First-principles data

Crystal & Space group & System & Method & Remark & Result \\
\hline
Sc7InN8 & C2/m & - & DFT-PBEsol & - & harmonic average of the effective mass of holes over crystal directions 0.389 m₀ \\
ScCuO2 & P3m1 & - & DFT-PBE & doubtful & harmonic average of the effective mass of holes over crystal directions 6.269 m₀ \\
Li2GeO3 & Cmc2_1 & under biaxial strain of +1% in the (010) plane & DFT-PBE & doubtful & harmonic average of the effective mass of holes over crystal directions 3.066 m₀ \\
Sc4AlGaN6 & C2/m & - & DFT (LDA) & - & harmonic average of the effective mass of holes over crystal directions 0.547 m₀ \\
Ga2Al4As3Sb3 & Cm & - & DFT-PBEsol & doubtful & harmonic average of the effective mass of holes over crystal directions 0.132 m₀ \\
KCs3BrICl2 & P4/mmm & - & DFT-PBEsol & doubtful & harmonic average of the effective mass of holes over crystal directions 1.013 m₀ \\
ordered Sn0.25Si0.75C & P-43m & ε_biax = +1% in the (111) plane, all other strains zero & DFT-PBE & - & harmonic average of the effective mass of holes over crystal directions 0.624 m₀; ΔE vs. the undeformed cell 3.427 meV atom⁻¹; direction-averaged in-plane stress σ_ip (positive for tension) 4.749 GPa \\
CdHgZn2S4 & P3m1 & -2% biaxial strain in the (0001) plane & DFT (r2SCAN) & - & harmonic average of the effective mass of holes over crystal directions 0.373 m₀ \\
ScCoO3 & R-3c & - & DFT-PBEsol & - & harmonic average of the effective mass of holes over crystal directions 1.821 m₀ \\
AlBN2 & P3m1 & under biaxial strain of +1.5% in the (0001) plane & GLLB-SC & - & harmonic average of the effective mass of holes over crystal directions 0.936 m₀ \\
ordered Hf0.25Zr0.75O2 & P-4m2 & +1.6% strain applied along the [110] axis & DFT (r2SCAN) & doubtful & harmonic average of the effective mass of holes over crystal directions 1.480 m₀ \\
LaPbAlTiO6 & P4_2/mmc & - & SCAN & - & harmonic average of the effective mass of holes over crystal directions 0.902 m₀ \\
PbSnZr2O6 & R3m & - & DFT-PBE & doubtful & harmonic average of the effective mass of holes over crystal directions 0.995 m₀ \\
ordered Al0.2Ga0.8As & R3m & - & DFT-PBE & - & harmonic average of the effective mass of holes over crystal directions 0.067 m₀ \\
LuScTaNbO8 & P2 & under biaxial strain of +4.5% in the (010) plane & DFT-PBE & - & harmonic average of the effective mass of holes over crystal directions 1.926 m₀; ΔE vs. the undeformed cell 45.39 meV atom⁻¹; direction-averaged in-plane stress σ_ip (positive for tension) 12.71 GPa \\
TiSi4C5 & R3m & - & DFT-PBEsol & - & harmonic average of the effective mass of holes over crystal directions 0.800 m₀ \\
ordered GaTe0.5Se0.25S0.25 & P3m1 & - & PBE+D3(BJ) & - & harmonic average of the effective mass of holes over crystal directions 0.288 m₀ \\
B2S2Te & I4_1md & under 3 GPa pressure & mBJ & - & harmonic average of the effective mass of holes over crystal directions 0.911 m₀ \\
ordered Cd0.25Mg0.75S0.75Te0.25 & P3m1 & - & GLLB-SC & - & harmonic average of the effective mass of holes over crystal directions 0.521 m₀ \\
Ag3PS4 & Pmn2_1 & under biaxial strain of +3.6% in the (001) plane & DFT (r2SCAN) & - & harmonic average of the effective mass of holes over crystal directions 1.253 m₀; direction-averaged in-plane stress σ_ip (positive for tension) 2.943 GPa \\
SnI2 & - & 2D slab & WC & - & harmonic average of the effective mass of holes over crystal directions 1.012 m₀ \\
Ag2CO3 & C2/m & under 2.5 GPa pressure & DFT (r2SCAN) & doubtful & harmonic average of the effective mass of holes over crystal directions 1.545 m₀ \\
TiSnSi2O8 & Immm & on the lattice of SnGeSi2O8 & DFT-PBEsol & - & harmonic average of the effective mass of holes over crystal directions 1.509 m₀ \\
Li5PS4Cl2 & Amm2 & -0.75% strain applied along the [010] axis & TPSS & - & harmonic average of the effective mass of holes over crystal directions 1.387 m₀ \\